DFT results

Crystal  Space group  Case  Functional  Remark  Result
hexagonal MnHgSe2  P63/mmc  V_{Se}^× defect, simulation box of 32 atoms  r2SCAN+rVV10  -  average DOS within approximately ±0.4 eV of the Fermi level 0.242 states/eV per atom; near-EF spin polarization 57.51 %; M_tot per cell 26.1 Bohr magnetons; maximum site-projected spin moment 3.769 Bohr magnetons
Ba2Nb5O9  P4/mmm  Sb substituting for Nb (5-fold site), 1 in 10  r²SCAN  -  lattice parameter a 4.219 Å; cell parameter along the c axis 12.47 Å; average distance from the dopant site to its 5 nearest neighbors 2.294 Å; relative change in volume per atom 3.759 %
orthorhombic YScN2  Pmm2  Sc_{Y}^× defect (site 3 of 4), relative to the pure elements, supercell of 32 atoms  PET-OMat-S (machine-learned potential)  -  formation energy -0.29 eV
orthorhombic CaMgS2(001)  Cmcm  d_slab = 8.2 Å  PBEsol  -  EA 2.06 eV
Na2UI6  R-3  -  r2SCAN+D3(BJ)  -  magnetization M 0.22 μB per atom
monoclinic NiB2O4  C2/c  Br_{O} defect (site 1 of 2), 12.5% Br-doped  TASK  not the ground state  calculated width of the largest electronic gap close to EF 1.352 eV; calculated highest occupied to lowest unoccupied eigenvalue gap 1.352 eV
rhombohedral KCa2O6I  R3  Cs_{K} defect, 1 of 4 replaced  DD-r2SCANH  -  calculated width of the largest electronic gap close to EF 6.169 eV; calculated highest occupied to lowest unoccupied eigenvalue gap 6.169 eV
BaMgZn2Ga2  P-3m1  (11-20) surface, 8.8 Å film  rev-vdW-DF2  -  calculated band gap 0.00 eV
cubic Zr3Zn3N  Fd-3m  vanadium atom occupying a Zr lattice site, 1 of 12 replaced  PBEsol  -  average DOS within approximately ±0.4 eV of the Fermi level 0.655 states/eV per atom
In5GaSb6  Pmm2  -  r²SCAN  -  lattice parameter a 4.577 Å; lattice parameter b 13.80 Å; cell parameter along the c axis 6.489 Å
titanite-type CaGe2O5  C2/c  Co substituting for Ca, 1 in 4  r²SCAN  -  M_tot per cell 3 Bohr magnetons; maximum site-projected spin moment 2.643 Bohr magnetons
tetragonal Ga2AlBAs4  P-42m  V_{As}^× defect, relative to the pure elements, supercell of 64 atoms  PBEsol  doubtful  formation energy 2.44 eV
trigonal ordered Sn0.4375Ge0.375Si0.1875  P3m1  -  PBEsol  -  average DOS within approximately ±0.4 eV of the Fermi level 0.174 states/eV per atom
tetragonal Ti2WIn  P4/mmm  V_{W}^× defect, relative to the pure elements, supercell of 32 atoms  HSE06  doubtful: it includes the strain energy of another functional's geometry  formation energy 2.31 eV
monoclinic ScTaO4  P2/m  nanosheet, 1 ML  r²SCAN  doubtful: it includes the strain energy of another functional's geometry  E_f -3.22 eV/atom
tetragonal NbW3Mo2  P4/mmm  V_{W}^× defect (next to 4 Mo and 4 W), simulation box of 24 atoms  PBEsol  -  average DOS within approximately ±0.4 eV of the Fermi level 0.659 states/eV per atom